Calculated properties

Formula & Symmetry & System & Theory & Result & experiment \\
\hline
RbCN & R3m & - & DFT (r2SCAN) & formation energy -0.36 eV/atom & RbCN (Fm-3m): formation enthalpy -117 kJ/mol (298.15 K) \\
SrMnP$_2$ & Amm2 & transition: Néel & r2SCAN fit to orders, Monte Carlo & Néel temperature by the fit to orders 373 K & - \\
K2NiAs2 & I41/amd & - & DFT (PBE) & magnetic moment 0.00 μB/atom & - \\
Ca2CoO2Br2 & P3m1 & - & r2SCAN+U+rVV10 & magnetic moment 0.00 μB/atom & - \\
LuPtGe & Pnma & - & DFT (r2SCAN) & formation energy -1.18 eV/atom & - \\
wolframite-type manganese molybdate & P2/c & - & r2SCAN+U & magnetic moment 0.00 μB/atom & - \\
Cs$_6$NaSbTe & Imm2 & - & DFT (r2SCAN) & volume 68.5 Å³/atom & - \\
NiPd$_2$F$_6$ & P312 & - & r2SCAN+U & volume 12.8 Å³/atom & - \\